CH3CHC adsorbed on Al-terminated γ-TiAl(110) | rev-vdW-DF2 | shortest interfacial C–Ti bond, adsorbate C to surface Ti 2.03 Å | shortest interfacial C–Al bond, adsorbate C to surface Al 2.10 Å | largest C-C bond length inside the adsorbate 1.52 Å | maximum C-H bond length within the adsorbate 1.11 Å
adsorbed CH3C(CH3)O on N/Ti-terminated TiN(100) | rev-vdW-DF2 | shortest interfacial C–Ti bond, adsorbate C to surface Ti 2.29 Å | shortest interfacial O–Ti bond, adsorbate O to surface Ti 1.84 Å | adsorbate C–C bond length 1.52 Å | C–O bond length in the adsorbate 1.45 Å
AlMe3 adsorbed on bare anatase TiO2(101), coverage 0.86 per nm², intact | r2SCAN+rVV10 | closest bonding distance of adsorbate C to surface Ti 2.37 Å | closest bonding distance of adsorbate Al to surface O 1.82 Å | largest change in Al-C bond length on adsorption 0.159 Å
acetic acid vapor adsorbed on unpassivated Ti(0001), adsorbed without dissociation, 0.84/nm² | r2SCAN+rVV10 (remark: the slab's magnetism is unchecked; the slab's magnetism is probably much exaggerated; at best metastable, as a reacted form is lower in r2SCAN+rVV10) | closest bonding distance of adsorbate C to surface Ti 2.18 Å | closest bonding distance of adsorbate O to surface Ti 2.06 Å | largest change in C-O bond length on adsorption 0.253 Å | largest change in C-H bond length on adsorption 0.008 Å | largest Δd(C-C) on adsorption 0.007 Å
CH4 adsorbed on Si/Ti-terminated C54-TiSi2(131) (axes a < b < c) | rev-vdW-DF2 | shortest interfacial C–Ti bond, adsorbate C to surface Ti 2.61 Å | maximum C-H bond length within the adsorbate 1.11 Å
cyclic CH2CH2CH2CHCHCH adsorbed on the Si-terminated TiSi(210) surface (lattice parameters b < c < a) | rev-vdW-DF2 | shortest interfacial C–Ti bond, adsorbate C to surface Ti 2.45 Å | shortest interfacial C–Si bond, adsorbate C to surface Si 2.03 Å | largest C-C bond length inside the adsorbate 1.53 Å